Calculated properties

(CH₃)₂NNH₂* on Mo(110) with C5H5 preadsorbed at 2.3 nm⁻², 1.75 nm² cell; rev-vdW-DF2; shortest N-Mo distance (adsorbate N, surface Mo): 2.28 angstrom; maximum C-N bond length within the adsorbate: 1.48 angstrom; intra-adsorbate N–N bond length: 1.46 angstrom